DFT results

| formula | system | functional | remark | result |
|---|---|---|---|---|
| SiO2(101) (α-cristobalite, single SiOH: 4.9 nm⁻²) | N atom (in NH; bonded to H, and to O of the surface; accepting an H bond from O) of reacted atomic N (turned into NH (with H from the slab, on O)), coverage = 0.61/nm2 | PBEsol ΔSCF on r2SCAN+rVV10 geometries | not checked against measurements; other products may be lower; less sure, as electrons probably drifted into a level that the hole pulls down; about the mean of a spin-split line | N 1s BE shift from N with 3 bonded H neighbors in NH3 vapor 1.23 eV |
| pseudomorphic Al0.25Ga0.75N on GaN(0001) | N atom (bonded to 1 Al at 1.90 Å and 3 Ga at 1.94 to 1.97 Å; 3.2 Å from the defect's centre; 1.6 Å into the Al0.25Ga0.75N from the interface at the N face (000-1) of GaN) at an N vacancy (charge +1; 1.6 Å into the Al0.25Ga0.75N from the interface at the N face (000-1) of GaN) in a stack | PBEsol ΔSCF on HSE06 geometries | atoms' shifts narrowly missed their lab check; one small model of the interface; the alloy is an ordered stand-in; includes this model's interface dipole | N 1s binding energy minus its average over interior sites of the GaN without the defect 0.23 eV; N 1s initial-state shift with respect to the average binding energy in the interior of the GaN without the defect 0.21 eV; final-state shift ΔE_fin(N 1s) relative to the defect-free GaN interior mean 0.02 eV |